DFT results

compound & symmetry & system & functional & result \\
\hline
Rh3Pt3Au2Zn4 & #139 & -2.4% axial strain in the [001] direction & hybrid DFT (HSE06) & volume per atom 15 Å^3/atom \\
Rb2HgSnTe4 & I-42m & - & HSE06@PBE & calculated band-gap energy 1.2 eV \\
MgIr3 & #44 & under biaxial strain of -2.25% in the (001) plane, other dimensions fixed & DFT (r2SCAN) & density of electronic states g(E) within roughly 0.2 eV on either side of the Fermi level 0.411 states/eV per atom; ⟨v_F⟩ 6.237 10⁵ m/s; energy relative to the unstrained structure 31.05 meV per atom; average in-plane stress (tensile positive) -16.41 GPa \\
ZrNiCu4 & F-43m & - & AM05 & volume per atom 13 Å^3/atom \\